DFT results

Compound	Space group	Case	Theory	Remark	Result
non-crystalline Ga-Zn oxide of metal composition Ga:Zn = 2:1	-	11 O atoms (those within 4 Å of the defect) at interstitial H (charge -1; as H on metal; nearest metals Zn at 1.6 Å, Zn at 1.7 Å, Zn at 2.4 Å, Zn at 2.8 Å and Ga at 3.5 Å)	r2SCAN	not checked against measurements; a learned potential made the glass; usually not the lowest form at this charge; includes a lasting rearrangement of the glass; without the cell's charged background, about 0.2 eV higher per unit of positive charge	mean O 1s ΔBE (initial state, same atoms, defective minus defect-free) -0.03 eV
Si on Hf's site in a stack of monoclinic HfO2(010) between TiN(001) electrodes with 7.5 more O per nm²	-	3.4 Å from the electrode's outer plane at interface 1, in the monoclinic HfO2, at a site bonded to 7 O, 9.4×10¹³ per cm²	PBEsol	one site in one model; the defect moves or rebonds away from this site	Bader charge transfer from defect to electrode, in electrons gained by the electrode 0.01; q$_{B}$(Si), the net Bader charge 3.21 e
β-trisilicon tetranitride	#176	Os substitutional on Si, total magnetization (μB): 1 for q = -3, 2 for q = -4	DD-r²SCAN	one charge is never the lowest (negative U); the spin is unsure; an unsure charge correction; such values missed their lab check	relaxation energy in charge state -3, from the equilibrium geometry of charge state -4 1.02 eV; Huang–Rhys factor S for relaxation in charge state -3 from the geometry of charge state -4 21; accepting-mode phonon energy ħΩ for charge state -3, along the -3/-4 configuration coordinate 42 meV; relaxation energy in charge state -4, from the equilibrium geometry of charge state -3 1.13 eV; Huang–Rhys factor S for relaxation in charge state -4 from the geometry of charge state -3 22; accepting-mode phonon energy ħΩ for charge state -4, along the -3/-4 configuration coordinate 45 meV
adsorbed SiCl$_{2}$SiCl$_{3}$ on Co/Si-terminated CoSi$_{2}$(110)	-	-	rev-vdW-DF2	-	smallest bond length between Si of the adsorbate and Co of the surface 2.23 angstrom; smallest bond length between Cl of the adsorbate and Co of the surface 2.46 angstrom; longest Cl-Si bond length in the adsorbate 2.14 angstrom; r(Si–Si) within the adsorbate 2.38 angstrom
fluorite-type AuGa$_{2}$	-	single-crystalline, specularity parameter p = 0, average over crystal orientations	r²SCAN + a Boltzmann size-effect model	not checked against measurements; its bulk resistivity comes from a calculation that missed its lab check	line resistivity at 295 K (5 nm CD, aspect ratio 1) 31.2 μΩ cm; line resistivity at 295 K (10 nm CD, aspect ratio 1) 20.6 μΩ cm; line resistivity at 295 K (20 nm CD, aspect ratio 1) 15.2 μΩ cm; line resistivity at 295 K (50 nm CD, aspect ratio 1) 12.1 μΩ cm
the reaction cyclo[CH(SiI)CHCHCHCH]* → cyclo[CH(Si)CHCHCHCH]* + I* on Si-terminated Mo3Si(110)	-	-	optB88-vdW//rev-vdW-DF2	not checked against measurements	reaction energy at infinite separation of the adsorbed species 0.00 eV
the aqueous oxidation of the Si-H bond of SiH2F-H by peracetic acid	-	3 further explicit waters, etchant at 1 mol/L, multistep oxidation	ωB97M-V/C-PCM//B3LYP-D4	this method missed its lab check	G$_{rel}$ of the reactant complex (RC) at 25 °C, with the infinitely separated reactants set to zero 23.3 kJ mol⁻¹; activation free energy ΔG‡ from the isolated reactants to TS1 at 25 °C (H transfer with formation of the Si-O bond) 47.3 kJ mol⁻¹; ΔG$_{IM}$ relative to the sum of the isolated reactants (adduct intermediate, T = 25 °C) 44.3 kJ mol⁻¹; G$_{rel}$ of TS2 (H–O formation + Si–H scission + O–O scission + H transfer, 25 °C, zero at isolated reactants) 97.8 kJ mol⁻¹; relative Gibbs energy of the post-reaction complex (25 °C, separated reactants as zero) -423.2 kJ mol⁻¹
amorphous In-Ga-Zn oxide (In:Ga:Zn = 2:1:3)	-	Zn atom (bonded to 4 O; 3.92 Å from the defect) at an O vacancy holding one H (charge +1; as H on metal; the missing O was bonded to 2 In, 1 Ga and 1 Zn; nearest metals In at 2.1 Å, In at 2.3 Å, Ga at 2.3 Å, Zn at 3.0 Å and Zn at 3.4 Å)	HSE06 on r²SCAN geometries	such values missed their lab check; a learned potential made the glass; the sign means little, as η is near 1	zinc-67 quadrupolar coupling C_Q -18.6 MHz
the aqueous equilibrium [MoO2(C6H5O2)(OH)(H2O)] + C6H6O2 ⇌ [MoO2(C6H5O2)2] + 2 H2O	-	ligand, in any protonation state: catecholate	ωB97M-V/C-PCM//B3LYP-D4 with no outer waters	not checked against measurements, and ωB97M-V/SMD's mean absolute error on binding constants is 8.1 log units	log K value for the reaction at 25 °C 0.1
SiH$_{4}$ on fluorinated m-ZrO$_{2}$(-111), surface F density 18.0 × 10¹⁴ cm⁻²	-	molecular adsorption, coverage 0.75 nm⁻²	RPBE-D3//r²SCAN+rVV10	not checked against measurements; the surface is metastable, as it has a lower form	adsorption energy E$_{ads}$ (negative = exothermic) -0.18 eV
1,2,4-triazole adsorbed on bare Co(0001)	-	molecular adsorption, coverage 1.19 nm⁻²	r²SCAN+rVV10	-	surface deformation energy 0.13 eV; energy cost of distorting the adsorbate from its free geometry to its adsorbed geometry 0.03 eV; interaction energy of the deformed adsorbate and surface -1.34 eV; non-local van der Waals contribution to the adsorption energy -0.32 eV
amorphous form of Ga$_{2}$O$_{3}$	-	Ga atom (bonded to 4 O; 3.61 Å from the defect) at interstitial H (charge +1; as a hydroxyl; nearest metals Ga at 2.4 Å, Ga at 2.5 Å, Ga at 2.5 Å, Ga at 2.7 Å and Ga at 2.8 Å)	r2SCAN	such values missed their lab check; a learned potential made the glass	gallium-71 quadrupolar coupling C_Q -28.5 MHz; asymmetry η$_{Q}$ of the quadrupole coupling tensor 0.40
theta-aluminum(III) oxide	-	Al-site vacancy, charge -2, spin 1/2, on the Al site with 4 O at a mean 1.77 Å, about Cs symmetry, nucleus: Al with 6 O at 1.84 to 1.96 Å, part of the defect, 3.55 Å from the atom with the most spin	PBEsol on HSE06 geometries	the isotropic part lacks core polarization	a$_{iso}$(²⁷Al) -1.97 MHz; ²⁷Al dipolar hyperfine coupling b (A$_{∥}$ = a$_{iso}$ + 2b) 0.34 MHz
amorphous SiO2 with 4.1 OH per nm²	-	band of the O-H stretch of hydrogen-bonded OH bonded to Si (one mode per cell) at the reacting site before the step O-H* + O-Hf(NEtMe)3* → (O)2Hf(NEtMe)2* + HNEtMe (earlier: Hf(NEtMe)4 binds at O-H and loses NEtMe as HNEtMe), 1.5 nm² cell	rev-vdW-DF2	one small patch, and a learned potential made the glass	average interatomic distance in the bonds that stretch 1.006 angstrom
InO⁻ formation by electron attachment to gas-phase InOF with loss of a neutral fluorine atom	-	-	r²SCAN-D4//ωB97X-D3(BJ)	not checked against measurements	0 K thermochemical threshold energy 1.87 eV
PdGa$_{5}$	#140	r2SCAN-relaxed structure	r²SCAN + Boltzmann transport with a constant relaxation time	this method missed its lab check on Hall coefficients for a constant mean free path; so anisotropic that a polycrystal's value can lie far from the mean	ordinary Hall coefficient R$_{0}$ at 295 K in a weak field parallel to a (negative for electron-like carriers) 4.63 ×10⁻¹⁰ m³/C; ordinary Hall resistivity per unit field ρ$_{H}$/B at 295 K for weak B along c (negative for electron-like conduction) 5.13 ×10⁻¹⁰ m³/C; ordinary R$_{H}$ at 295 K (low-field limit, directional average, negative if electron-like) 4.80 ×10⁻¹⁰ m³/C
indium gallium zinc oxide	#10	Be$_{i}$ migration, with its cations ordered, path: the lowest for long-range travel along one line, charge +2	r2SCAN	a rival form or path lies close; not checked against measurements	lowest principal value of the migration dipole tensor, P$_{saddle}$ − ⟨P$_{ground}$⟩ with the ground state averaged over its orientations (positive when it dilates the lattice) -1.2 eV; intermediate principal value of the saddle-point elastic dipole tensor relative to the orientation-averaged ground state (positive = expansive) 5.9 eV; max. principal value of the migration dipole tensor, transition state minus orientational average of the ground state (> 0 for expansion) 6.3 eV
one Al atom on free-standing monolayer 1T-ZrS2 with two S vacancies, one in each face and as close as they can be	-	-	RPBE on r²SCAN+rVV10 geometries	the same calculation in r2SCAN+rVV10 missed its lab check; the empty opening is metastable	adsorption energy at the most stable site, relative to the isolated atom (positive = bound) 2.31 eV; energy at the top of the pass-through barrier, relative to the atom far from the sheet -1.38 eV; energy relative to an adatom on the pristine sheet at its deepest site -0.22 eV; ΔE$_{TS}$ for passing through the sheet (ref. adatom on pristine sheet) 0.71 eV
cubic boron monoarsenide	#216	Zn substitutional on B, defects of charge -1 at 1×10²⁰ cm⁻³, 300 K, single-mode relaxation time approximation, no scattering by free electrons or holes	r²SCAN + T-matrix and Boltzmann transport	this method missed its lab check on dopants that give free carriers	phonon frequency f_50 at 50% of the accumulated κ$_{ph}$ 3.9 THz; phonon MFP Λ at κ$_{cum}$/κ$_{L}$ = 50% 210 nm
amorphous Si$_{2}$N$_{2}$O surface model with NH$_{2}$, OH and NH groups at respective areal densities of 1.7, 3.4 and 3.4 nm⁻²	-	reaction OH* + BuSH → SBu* + H2O (BuSH = butanethiol), cell footprint 1.18 nm²	rev-vdW-DF2//r²SCAN+rVV10	r2SCAN+rVV10 missed its lab check on barriers; its edge-sharing tetrahedra may be unusually reactive; one patch of a glass that a learned potential made; the slab has a lower form	barrier height measured from the adsorbed state 1.44 eV; TS energy relative to separated reactants 0.77 eV
non-crystalline In-Zn oxide of metal composition In:Zn = 2:1	-	O atom (bonded to 2 In and 2 Zn; 3.26 Å from the defect) at an O vacancy holding one H (charge -1; as H on metal; the missing O was bonded to 3 In and 1 Zn; nearest metals In at 1.8 Å, In at 2.0 Å, Zn at 2.1 Å, In at 3.2 Å and In at 3.4 Å)	r2SCAN	such values missed their lab check; a learned potential made the glass; it may ionize in a larger cell; metals trap two of the electrons, and in HSE06 such forms are almost never as stable as charge +1; includes a lasting rearrangement of the glass	oxygen-17 quadrupolar coupling C_Q 1.90 MHz; asymmetry η$_{Q}$ of the quadrupole coupling tensor 0.88
sp²-bonded amorphous BN	-	reaction B-N + NH3 → B-NH2 + H-N of one molecule with one B-N bond, representative scissile bond of 1.5 Å, attacked B center 3-fold coordinated by N, departing N 3-fold by B, angled 114° and 115° from that bond	PBE0-D3(BJ) on r²SCAN+rVV10 geometries	the glass is a bond-switching model	theoretical band gap E$_{g}$ at Γ of the pristine host (no molecule present) 4.03 eV; theoretical cell bandgap at the Γ point with the molecule adjacent, prior to reaction 3.97 eV; theoretical cell bandgap at the Γ point after the reaction 4.09 eV
interstitial H near the interface of monoclinic ZrO2(001) on amorphous SiO2	-	0.9 Å into the amorphous SiO2 from interface 1, bonded to 1 O at charge +1, bonded to 1 Si at charge -1, Fermi level at the VBM of monoclinic ZrO2, against H2 molecules	HSE06	one site in one model; the H stays a proton, with its electrons on the stack's own atoms; not checked against measurements	ΔH$_{f}$ (q = 0) 1.46 eV
reaction Te(SiH$_{3}$)Cl(g) + e⁻ → TeCl⁻(g) + SiH$_{3}$⁺(g) + e⁻	-	-	ωB97M-V//ωB97X-D3(BJ)	not checked against measurements	0 K thermochemical threshold energy 8.19 eV
gas-phase reaction Zn(C2H5)Br → Zn(C2H5) + Br	-	-	a collision-limit estimate on CCSD(T)//PBE0-D3(BJ) with Lindemann falloff	not checked against measurements	log10 of the upper limit to the rate constant in s⁻¹ at 300 °C in 100 Pa of N$_{2}$ -20.2
periclase (magnesium monoxide)	-	F substitutional on O, defect charge +1, concentration 1e20 cm⁻³, carrier-phonon scattering not included	r²SCAN + T-matrix and Boltzmann transport	this method missed its lab check on dopants that give free carriers; the defect's scattering is probably a little low	suppression of the phonon thermal conductivity at room temperature 8.4 %; excess thermal resistivity at room temperature 1.7 m K/kW
clean NiAl(110) slab	-	surface Ni atom (bonded to 6 Al and 4 Ni, and to Al of the adsorbate; 0.2 Å below the adsorbate-free surface's top heavy atom) beside intact adsorbed Al(NMe2)3, at a coverage of 1.08/nm²	r²SCAN+rVV10	-	min. Ni-Al bond distance 2.39 angstrom; largest bond length d(Ni–Al) 2.54 angstrom; shortest Ni–Ni bond 2.75 angstrom; longest Ni-Ni bond distance 2.91 angstrom; distance from surface Ni to the bonded Al atom of the adsorbate 2.37 angstrom
Ti(N(CH3)2)2Cl2 adsorbed on N/Ti-terminated TiN(100)	-	-	rev-vdW-DF2	-	smallest bond length between Ti of the adsorbate and N of the surface 1.94 angstrom; shortest Ti(adsorbate)–Ti(surface) bond length 2.95 angstrom; smallest bond length between N of the adsorbate and Ti of the surface 2.22 angstrom; smallest bond length between Cl of the adsorbate and Ti of the surface 2.56 angstrom; intra-adsorbate Ti–N bond length 2.20 angstrom; intra-adsorbate C–N bond length 1.48 angstrom
the gas-phase reaction Ta(O)Et3 → Ta(O)Et2 + Et	-	-	r²SCAN-D4//PBE0-D3(BJ)	-	bond-breaking enthalpy at 298 K 286.4 kJ mol⁻¹
H-covered Si(110) surface, apart from the reacting sites	-	reaction CH3* + H* → CH4(g) (recombinative desorption) at two bonded surface atoms (Si-CH3 and Si-H), cell cross-section 1.25 nm² parallel to the surface	r²SCAN+rVV10	this method missed its lab check on barriers	E$_{a}$ from the start of the path 2.98 eV; reverse barrier from the adsorbed products 1.13 eV
transformation of Zr(OH)$_{3}$(OSi(OH)$_{3}$) into Zr(OH)$_{3}$(OOH) and Si(OH)$_{4}$ by reaction with H$_{2}$O$_{2}$ under aqueous conditions	-	1 mol dm⁻³ in pure water, undissociated forms, no explicit solvent	ωB97M-V/C-PCM//B3LYP-D4	checked against only a few measurements	ΔG$_{rxn}$ at 25 °C 9.0 kJ mol⁻¹
one Sb atom on free-standing pristine monolayer 1H-MoS2	-	-	RPBE on r²SCAN+rVV10 geometries	not checked against measurements	through-sheet diffusion barrier from where the atom lands 6.45 eV